harmonic transition-state theory on r²SCAN+rVV10//rev-vdW-DF2 predicts that SiCl3CH3 dissociation into CH3 and SiCl3 on the Si-terminated (011) surface of PtSi (lattice axes b < a < c) (remark: the same calculation in rev-vdW-DF2 missed its lab check on barriers) has a log₁₀ of the forward rate constant kf (s⁻¹) at 200 °C of -4.4, a log₁₀ of the forward rate constant kf (s⁻¹) at 300 °C of -1.5, a log₁₀ of the forward rate constant kf (s⁻¹) at 400 °C of 0.5, a log10 of the site-normalized backward rate constant in s⁻¹ at unit coverages, 300 °C of -14.8 and a log10 γ at 300 °C, γ = reaction probability per gas-surface collision of -14.1.
harmonic transition-state theory on RPBE//rev-vdW-DF2 gives the elementary step Ti(NH2)I2* → Ti(NH2)I* + I* at the N/Ti-terminated (100) surface of TiN a log₁₀ of the forward rate constant kf (s⁻¹) at 200 °C of 6.4, a log₁₀ of the forward rate constant kf (s⁻¹) at 300 °C of 7.5, a log₁₀ of the forward rate constant kf (s⁻¹) at 400 °C of 8.2 and a log10 of the site-normalized backward rate constant in s⁻¹ at unit coverages, 300 °C of 11.1.
harmonic transition-state theory on optB88-vdW//rev-vdW-DF2 predicts that SiHF3* → SiF3* + H* on the Si-terminated tetragonal WSi2(112) surface (remark: the same calculation in rev-vdW-DF2 missed its lab check on barriers) has a log₁₀ of the forward rate constant kf (s⁻¹) at 200 °C of 5.7, a log₁₀ of the forward rate constant kf (s⁻¹) at 300 °C of 6.7, a log₁₀ of the forward rate constant kf (s⁻¹) at 400 °C of 7.4, a log10 of the site-normalized backward rate constant in s⁻¹ at unit coverages, 300 °C of -1.9 and a log10 γ at 300 °C, γ = reaction probability per gas-surface collision of -6.2.
harmonic transition-state theory on r²SCAN+rVV10//rev-vdW-DF2 predicts that decomposition of adsorbed CH3N(CH)CH to adsorbed CH3NCH and adsorbed CH on the Ir(111) surface (remark: the same calculation in rev-vdW-DF2 missed its lab check on barriers) has a log₁₀ of the forward rate constant kf (s⁻¹) at 200 °C of 4.1, a log₁₀ of the forward rate constant kf (s⁻¹) at 300 °C of 5.6, a log₁₀ of the forward rate constant kf (s⁻¹) at 400 °C of 6.7 and a log10 of the site-normalized backward rate constant in s⁻¹ at unit coverages, 300 °C of -1.3.
harmonic transition-state theory on optB88-vdW//rev-vdW-DF2 gives the elementary step CH3NH2* → CH3NH* + H* at the Co/Si-terminated (110) surface of CoSi2 (remark: the same calculation in rev-vdW-DF2 missed its lab check on barriers) a log₁₀ of the forward rate constant kf (s⁻¹) at 200 °C of 3.8, a log₁₀ of the forward rate constant kf (s⁻¹) at 300 °C of 5.4, a log₁₀ of the forward rate constant kf (s⁻¹) at 400 °C of 6.5, a log10 of the site-normalized backward rate constant in s⁻¹ at unit coverages, 300 °C of 1.9 and a log10 γ at 300 °C, γ = reaction probability per gas-surface collision of -1.3.
harmonic transition-state theory on optB88-vdW//rev-vdW-DF2 predicts that the reaction Ti(N(CH3)2)4* → Ti(N(CH3)2)3* + N(CH3)2* on Al-terminated γ-TiAl(110) (remark: the same calculation in rev-vdW-DF2 missed its lab check on barriers) has a log₁₀ of the forward rate constant kf (s⁻¹) at 200 °C of 10.9, a log₁₀ of the forward rate constant kf (s⁻¹) at 300 °C of 11.0, a log₁₀ of the forward rate constant kf (s⁻¹) at 400 °C of 11.2, a log10 of the site-normalized backward rate constant in s⁻¹ at unit coverages, 300 °C of 0.6 and a log10 γ at 300 °C, γ = reaction probability per gas-surface collision of 0.0.
harmonic transition-state theory on RPBE//rev-vdW-DF2 predicts that the reaction CuO(iPr-amd)* → Cu(iPr-amd)* + O* on Cu(111) (iPr-amd: N,N'-diisopropylacetamidinate) (remark: the saddle has no imaginary mode on a rigid slab) has a log₁₀ of the forward rate constant kf (s⁻¹) at 200 °C of 4.0, a log₁₀ of the forward rate constant kf (s⁻¹) at 300 °C of 5.5, a log₁₀ of the forward rate constant kf (s⁻¹) at 400 °C of 6.6 and a log10 of the site-normalized backward rate constant in s⁻¹ at unit coverages, 300 °C of 7.7.
harmonic transition-state theory on rev-vdW-DF2 predicts that the dissociation of Mo(NH2)(HI)* into Mo(NH2)* and HI* on Mo/N-terminated β-Mo2N(001) (remark: this method missed its lab check on barriers) has a log₁₀ of the forward rate constant kf (s⁻¹) at 200 °C of 9.0, a log₁₀ of the forward rate constant kf (s⁻¹) at 300 °C of 9.6, a log₁₀ of the forward rate constant kf (s⁻¹) at 400 °C of 10.1 and a log10 of the site-normalized backward rate constant in s⁻¹ at unit coverages, 300 °C of 10.8.